Simulation summary

Task: estimate the r2SCAN result for Nb8Cu2O21 in C2/m.
Answer: density 5.87 g/cm³, energy above competing phases 12 meV/atom and cohesive energy 6.48 eV/atom

Q: What does r2SCAN give for Sn2ZrMg2Se8 in P2_12_12_1?
A: The density is 4.90 g/cm³, the energy above competing phases is 51 meV/atom and the cohesive energy is 3.72 eV/atom.